Computed values

Task: estimate the rev-vdW-DF2 result for SnCd3Se2Te2 (P4mm) (+3% equibiaxial strain in (001)).
Answer: out-of-plane strain normal to (001) -1.539 %

Q: What does DFT-PBEsol give for anti-Ruddlesden-Popper Ca4Sb2O (I4/mmm) (-3% equibiaxial strain in (001))?
A: The out-of-plane strain normal to (001) is 1.878 %.

Task: estimate the rev-vdW-DF2 result for PtZnO2 (P4/nmm) (-1.5% biaxial strain in the (001) plane).
Answer: out-of-plane strain normal to (001) 1.234 %

Task: estimate the DFT (r2SCAN) result for Si5C3Ge2 (I-4m2) (+3% equibiaxial strain in (001)).
Answer: out-of-plane strain normal to (001) -2.471 %

Q: What does DFT-PBEsol give for LaMn2Si2 (I4/mmm) (-3% equibiaxial strain in (001))?
A: The out-of-plane strain normal to (001) is 3.493 %.

Task: estimate the DFT-PBEsol result for BaSrZr2O6 (P4/mmm) (+2.4% equibiaxial strain in (001)).
Answer: out-of-plane strain normal to (001) -1.056 %

Task: estimate the DFT-PBEsol result for NaAlTe2 (I4/mcm) (-1% biaxial strain in the (001) plane).
Answer: out-of-plane strain normal to (001) 0.292 %

Task: estimate the DFT-PBE result for InGa2Bi3 (I-4m2) (+3% equibiaxial strain in (001)).
Answer: out-of-plane strain normal to (001) -3.371 %

Task: estimate the DFT (LDA) result for LaAlSi (I41md) (-1.2% equibiaxial strain in (001)).
Answer: out-of-plane strain normal to (001) 0.694 %

Task: estimate the DFT-PBEsol result for WGeSi (I4mm) (-3% biaxial strain in the (001) plane).
Answer: out-of-plane strain normal to (001) 1.580 %

Task: estimate the DFT (LDA) result for ZrSiS (P4/nmm) (-1% biaxial strain in the (001) plane).
Answer: out-of-plane strain normal to (001) 0.695 %

Task: estimate the DFT-PBEsol result for PbSn4S5 (I4/mmm) (-0.8% equibiaxial strain in (001)).
Answer: out-of-plane strain normal to (001) 0.161 %